Simulation summary

We ran WC on orthorhombic Ni5Ru3 [Amm2] (remark: doubtful: it includes the strain energy of another functional's geometry) and found that its energy of mixing from Ru and Ni in the P63/mmc structure is 109.6 meV/atom.